[PET-OMAD-S (machine-learned potential)] Ag2CdSnSeS3 (space group Pm): volume = 24.8 Å³ per atom
[HSE06] Mg3Pt2In (space group P4/mmm): bulk modulus = 81 GPa
[PBEsol] Ca3Sc4O9 (space group R3), in the Sr3Sc4O9 lattice: lowest optical phonon at the zone centre (negative if imaginary) = 80.35 cm⁻¹, mean electronic relative permittivity = 4.309, long-wavelength refractive index (mean over directions) = 2.076, birefringence (extraordinary less ordinary index) = 0.021
[HSE06] Zr5AlC2 (space group P-6m2): calculated band gap = 0.00 eV
[r²SCAN+rVV10] InSnCrF6 (space group P3) (remark: doubtful): bulk modulus = 25 GPa
[rMS-RPBEl] BaLaZn2Si2 (space group P-3m1): density of states within about 0.2 eV of the Fermi level = 0.549 states/eV per atom
[PBEsol] Co8AgPd (space group C2/m): energy of mixing from Co4Pd and Co4Ag in the Immm structure = 4.935 meV/atom, Poisson's ratio (Hill average) = 0.311, longitudinal speed of sound in a polycrystal = 5.770 km/s, transverse speed of sound in a polycrystal = 3.022 km/s, elastic Debye temperature = 445.0 K
[PBEsol] SrMg2Sn2 (space group I4/mmm), uniaxial strain ε = +2.4% along [110] (remark: without LO-TO splitting): top optical phonon = 247 cm⁻¹
[HSE06+D3(BJ)] GaAlSe3 (space group Cmc21): calculated band gap = 2.46 eV
[HSE06] MgCd2HgSe4 (space group Amm2): calculated smallest direct gap = 1.302 eV
[PBEsol] K3SbTe3 (space group R3m) (remark: without LO-TO splitting): top optical phonon = 165 cm⁻¹
[LAK] LaPtIrGe2 (space group I-4m2): energy of formation = -0.83 eV per atom